DFT results

| Crystal | Space group | Theory | Result |
|---|---|---|---|
| PaBa₂SbS₆ | P4/mmm | r2SCAN+rVV10 | volume 28 Å³/atom |
| YIr3Cu2 | P6/mmm | DFT-r2SCAN | magnetic moment 0.0 μB/atom |